{"formula": "Ca2 Cr1 Nb1 O6(0 1 0)", "sg": "P21/c", "case": "slab thickness = 11.0 Å", "xc": "HSE06", "remark": "not the ground state", "E_surf [J/m2]": 1.40}